We ran PBEsol ΔSCF on r2SCAN geometries on an added Mg atom (bonded to 5 O at 1.99 to 2.19 Å; 3.2 Å into the monoclinic ZrO2(010) from the electrode's outer plane) at Mg on Zr's site (3.2 Å into the monoclinic ZrO2(010) from the electrode's outer plane) in a stack of m-ZrO₂(010) with TiN(001) top and bottom electrodes and 5.5 additional O atoms per nm² (remark: atoms' shifts narrowly missed their lab check; one small model of the interface; includes a wider rearrangement of the stack; the oxide's binding energies are probably too high) and found that its core-level Mg 2p binding energy (from the Fermi level, calibrated to one measured line) is 49.72 eV.